DFT results

## grain-boundary diffusion of Ti along the Σ11 (113)[1-10] symmetric tilt boundary of fcc Rh
RPBE results
remark: the same calculation in r2SCAN missed its lab check
migration energy of the Ti–vacancy pair on Rh sites along [1-10]: 0.81 eV
migration energy of the Ti–vacancy pair on Rh sites along [33-2]: 1.65 eV